Within WC, tetragonal barium lutetium telluride (BaLuTe2) (space group No. 123) is found to have a density of states within about 0.2 eV of the Fermi level of 0.531 states/eV per atom and a mean Fermi velocity of 5.749 10⁵ m/s.

Within r2SCAN+SOC, triclinic Ag2InScSe3S (space group No. 1) is found to have an electron effective mass of 0.33 m_e.